First-principles data

| crystal | symmetry | method | free-carrier plasma energy without interband screening [eV] | lowest bare plasma energy over all polarisations [eV] | lowest plasmon energy [eV] | solar absorptance of an opaque sample [%] | luminous transmittance of a 10 nm thick film [%] | energy width ΔE of the hyperbolic window [eV] |
|---|---|---|---|---|---|---|---|---|
| TiNb$_2$Se$_6$ | C2/m, #12 | r²SCAN+rVV10 | 3.38 | 1.47 | 20.41 | 57 | 60 | 0.16 |